Experiment gives PtBi2 (Pa-3) a density of 13.526 g/cm³ (pyrite, 298 K). According to r2SCAN, insizwaite (platinum dibismuthide) has a crystal density of 13.13 g/cm3, a formation energy with respect to competing phases of 13 meV per atom, a cohesive energy per atom of 3.68 eV atom⁻¹ and a D(EF) of 0.28 per eV per atom.

At the r2SCAN level, cubic Mn23B6 in Fm-3m shows a crystal density of 6.76 g/cm3, a formation energy with respect to competing phases of 41 meV per atom, a cohesive energy per atom of 3.99 eV atom⁻¹ and a D(EF) of 0.57 per eV per atom.

At the r2SCAN level, monoclinic Al2Na2TeS3 in C2 shows a crystal density of 2.69 g/cm3, a formation energy with respect to competing phases of 13 meV per atom and a cohesive energy per atom of 3.82 eV atom⁻¹.

In the lab, Ga2S3 (Cc) shows a density of 3.65 g/cm³ (298 K) and a cohesive energy of 3.92 eV per atom (heats of formation). According to r2SCAN+rVV10, orthorhombic gallium(III) sulfide in Imm2 has a crystal density of 3.66 g/cm3 and a cohesive energy per atom of 3.87 eV atom⁻¹.

At the r2SCAN level, monoclinic V5TaC3 in C2/m shows a crystal density of 7.52 g/cm3, a formation energy with respect to competing phases of 109 meV per atom, a cohesive energy per atom of 6.50 eV atom⁻¹ and a D(EF) of 0.65 per eV per atom.

At the r2SCAN level, Mg2TeSe in P-4m2 shows a crystal density of 3.55 g/cm3, a formation energy with respect to competing phases of 24 meV per atom and a cohesive energy per atom of 3.30 eV atom⁻¹.

According to r2SCAN+U, Bi2FeGaO6 in P1 has a crystal density of 7.95 g/cm3 and a formation energy with respect to competing phases of 20 meV per atom.

In the lab, PdPS (Pbcn) shows a density of 5.23 g/cm³ (PdPS type, 298 K, X-ray density). At the r2SCAN+rVV10 level, orthorhombic palladium phosphide sulfide in Pbcn shows a crystal density of 5.18 g/cm3, a formation energy with respect to competing phases of -60 meV per atom and a cohesive energy per atom of 4.20 eV atom⁻¹.